Computed values

Task: estimate the SCAN result for Ca3SnTa4O14 [R-3m] (remark: doubtful: it includes the strain energy of another functional's geometry).
Answer: mixing energy relative to Ca$_{2}$Ta$_{2}$O$_{7}$ and Sn$_{2}$Ta$_{2}$O$_{7}$ in the Fd$\bar{3}$m structure -3.574 meV per atom